First-principles data

## NiSnO3 in No. 148
r²SCAN+U results
spin polarisation of a current along its best direction: 0.0 %
largest altermagnetic splitting: 0.00 eV
mean altermagnetic splitting: 0.000 eV

## Na2VF4 in No. 55
r²SCAN+U results
spin polarisation of a current along its best direction: 0.0 %
largest altermagnetic splitting: 0.00 eV
mean altermagnetic splitting: 0.000 eV
lead of the best altermagnetic order over the best other: -9.3 meV per magnetic atom

## CuCl2 in C2/c
r²SCAN+rVV10 results
spin polarisation of a current along its best direction: 0.0 %
largest altermagnetic splitting: 0.00 eV
mean altermagnetic splitting: 0.000 eV
lead of the best altermagnetic order over the best other: -18.3 meV per magnetic atom

## CuMnGaO4 in C2/c
DFT (r2SCAN) results
spin polarisation of a current along its best direction: 0.0 %
largest altermagnetic splitting: 0.00 eV
mean altermagnetic splitting: 0.000 eV

## LiMnO2 in P21/c
DFT (r2SCAN) results
spin polarisation of a current along its best direction: 0.0 %
largest altermagnetic splitting: 0.00 eV
mean altermagnetic splitting: 0.000 eV
lead of the best altermagnetic order over the best other: -0.7 meV per magnetic atom

## Mn2CoH7 in R-3m
DFT (r2SCAN) results
spin polarisation of a current along its best direction: 0.0 %
largest altermagnetic splitting: 0.00 eV
mean altermagnetic splitting: 0.000 eV

## SrCaMn2Ge2 in No. 99
DFT (r2SCAN) results
spin polarisation of a current along its best direction: 0.0 %
largest altermagnetic splitting: 0.00 eV
mean altermagnetic splitting: 0.000 eV
lead of the best altermagnetic order over the best other: -1.2 meV per magnetic atom

## Fe2GeSe4 in No. 111
DFT (r2SCAN) results
spin polarisation of a current along its best direction: 0.0 %
largest altermagnetic splitting: 0.00 eV
mean altermagnetic splitting: 0.000 eV
lead of the best altermagnetic order over the best other: -16.6 meV per magnetic atom